DFT results

Task: estimate the PBEsol result for the band of the bend of OH bonded to Si (mixed with the Si-O stretch of OH bonded to Si; motion of the slab's own bonds; one mode per cell) at the reacting site before the step O-H* + Ru(EtCp)(dmpd) → O-Ru(EtCp)* + Hdmpd (dmpd = 2,4-dimethylpentadienyl) on α-cristobalite SiO2(101) with 4.9 single silanols per nm² (1.6 nm² cell) (remark: not checked against measurements).
Answer: out-of-plane IR intensity per cell 11 km/mol